Crystal; Space group; Theory; Result
MgZr₃Ir₂NiZn₂; #38; SOGGA; V/N 16.6 Å^3/atom
MnTiF6; R-3; TASK; net magnetization 0.62 μB/atom